DFT results

compound	space group	case	functional	remark	result
Sn2AsSe	R-3m, #166	-	HISS	-	density of states within about 0.2 eV of the Fermi level 0.426 states/eV per atom; mean Fermi velocity 7.761 10⁵ m/s
In2TeSe	P4mm, #99	-	optB88-vdW	-	density of states within about 0.2 eV of the Fermi level 0.466 states/eV per atom; mean Fermi velocity 8.006 10⁵ m/s; shear modulus (Hill average) 13.39 GPa; Young's modulus (Hill average) 35.65 GPa; elastic constant C11 73.01 GPa; elastic constant C12 37.05 GPa
Ru4NiPdAl4	Amm2, #38	uniaxial ε_[001] = -1.5%, ε⊥ = 0	DFT-r2SCAN	-	density of states within about 0.2 eV of the Fermi level 0.975 states/eV per atom; energy relative to the unstrained cell 2.615 meV/atom; uniaxial stress, positive in tension -4.420 GPa
NbPt	P4/nmm, #129	-	DFT-PBEsol	-	density of states within about 0.2 eV of the Fermi level 0.647 states/eV per atom; mean Fermi velocity 4.762 10⁵ m/s; shear modulus (Hill average) 67.13 GPa; Young's modulus (Hill average) 183.9 GPa; elastic constant C11 360.4 GPa; elastic constant C12 142.4 GPa
Nb2W3Ta4	P-3m1, #164	-	AM05	-	density of states within about 0.2 eV of the Fermi level 0.945 states/eV per atom
In4AlP4Bi	Imm2, #44	-	DFT-r2SCAN	-	density of states within about 0.2 eV of the Fermi level 0.048 states/eV per atom
Y2TeSe	P4mm, #99	with the lattice vectors of In2TeSe	DFT-HSE06	-	density of states within about 0.2 eV of the Fermi level 0.437 states/eV per atom; mean Fermi velocity 5.282 10⁵ m/s
YScZnAg	P4mm	-	DFT (LDA)	-	density of states within about 0.2 eV of the Fermi level 0.994 states/eV per atom; mean Fermi velocity 2.457 10⁵ m/s
ZnRuGa	Pmmm, #47	-	DFT (LDA)	-	density of states within about 0.2 eV of the Fermi level 0.454 states/eV per atom; mean Fermi velocity 6.295 10⁵ m/s
TiTa3	P4/nmm, #129	with the lattice vectors of TiV3	WC	-	density of states within about 0.2 eV of the Fermi level 1.272 states/eV per atom
ScVB4	P6/mmm, #191	-	DFT-HSE06	-	density of states within about 0.2 eV of the Fermi level 0.168 states/eV per atom
CaPd2Sn	R-3m, #166	+1.5% axial strain in the [1-100] direction	LDA (VWN)	-	density of states within about 0.2 eV of the Fermi level 0.504 states/eV per atom; mean Fermi velocity 7.065 10⁵ m/s
ReVB2	Amm2, #38	-	DFT-HSE06	-	density of states within about 0.2 eV of the Fermi level 0.356 states/eV per atom; mean Fermi velocity 6.002 10⁵ m/s; shear modulus (Hill average) 232.7 GPa; Young's modulus (Hill average) 572.8 GPa; Poisson's ratio (Hill average) 0.231; longitudinal speed of sound in a polycrystal 7.580 km/s
Ti3SSe3Te2	P3m1, #156	-	BEEF-vdW	-	density of states within about 0.2 eV of the Fermi level 0.422 states/eV per atom
SrPt3Zn2	P6/mmm, #191	-	optB88-vdW	-	density of states within about 0.2 eV of the Fermi level 0.345 states/eV per atom
Y2Ni2Sn	Immm	-	DFT-PBEsol	-	density of states within about 0.2 eV of the Fermi level 0.739 states/eV per atom
Y2ZnAl3	P3m1, #156	-	optB88-vdW	-	density of states within about 0.2 eV of the Fermi level 0.447 states/eV per atom
Hf2SnSb3	P-4m2, #115	biaxially strained by +2.25% in the (100) plane	HISS	-	density of states within about 0.2 eV of the Fermi level 0.303 states/eV per atom; energy relative to the unstrained cell 11.84 meV/atom; mean in-plane stress, positive in tension 3.472 GPa
YZn3Al4	P4/mmm, #123	-	DFT-PBEsol	-	density of states within about 0.2 eV of the Fermi level 0.207 states/eV per atom; shear modulus (Hill average) 44.19 GPa; Young's modulus (Hill average) 112.9 GPa; elastic constant C11 121.6 GPa; elastic constant C12 58.92 GPa; elastic constant C13 66.48 GPa
Zr2TiSe3Te3	P3m1	-	DFT-PBEsol	-	density of states within about 0.2 eV of the Fermi level 0.330 states/eV per atom
Sc4HfCu	P4/mmm, #123	with the lattice vectors of Sc4HfAg	DFT (LDA)	-	density of states within about 0.2 eV of the Fermi level 1.379 states/eV per atom
CaLa2Li3	P4/mmm, #123	-	BEEF-vdW	-	density of states within about 0.2 eV of the Fermi level 1.383 states/eV per atom
Pb2Fe2OS2F2	I4/mmm	at 2 GPa	r²SCAN+rVV10	doubtful: the run may have ended in a false, metastable or unconverged electronic or spin state	density of states within about 0.2 eV of the Fermi level 0.227 states/eV per atom; spin polarisation near the Fermi level -99.68 %
Ti2Mo	Fmmm, #69	-	DFT-r2SCAN	-	density of states within about 0.2 eV of the Fermi level 1.303 states/eV per atom; mean Fermi velocity 2.738 10⁵ m/s; Drude plasma energy (mean over directions) 4.648 eV; resistivity times mean free path, ρλ (mean over directions) 7.836 10⁻¹⁶ Ω m²
HfCu6Ga	P4/mmm, #123	-	LAK	-	density of states within about 0.2 eV of the Fermi level 0.467 states/eV per atom
Ti2C	P-3m1, #164	-	DFT-r2SCAN	-	density of states within about 0.2 eV of the Fermi level 0.709 states/eV per atom; mean Fermi velocity 2.688 10⁵ m/s; Drude plasma energy (mean over directions) 3.520 eV; Drude plasma energy (in the basal plane) 3.861 eV; Drude plasma energy (along c) 2.711 eV; resistivity times mean free path, ρλ (mean over directions) 14.02 10⁻¹⁶ Ω m²
PtPd2	Cmcm	-	DFT-r2SCAN	-	density of states within about 0.2 eV of the Fermi level 1.837 states/eV per atom
Zn2GaAl	C2/m	-	DFT (LDA)	-	density of states within about 0.2 eV of the Fermi level 0.297 states/eV per atom; mean Fermi velocity 13.55 10⁵ m/s
GaTiO	P4/nmm, #129	-	rVV10	-	density of states within about 0.2 eV of the Fermi level 0.498 states/eV per atom; shear modulus (Hill average) 40.05 GPa; Young's modulus (Hill average) 104.8 GPa; elastic constant C11 72.63 GPa; elastic constant C12 62.61 GPa; elastic constant C13 56.02 GPa
Pt6Al2B	Fm-3m	on the lattice of Rh6Al2B	rev-vdW-DF2	-	density of states within about 0.2 eV of the Fermi level 0.428 states/eV per atom
SnSi6C	P3m1, #156	-	DFT-r2SCAN	-	density of states within about 0.2 eV of the Fermi level 0.139 states/eV per atom
Cd3Zn2Al	Cmmm, #65	-	r²SCAN+D3(BJ)-ATM+SOC	-	density of states within about 0.2 eV of the Fermi level 0.266 states/eV per atom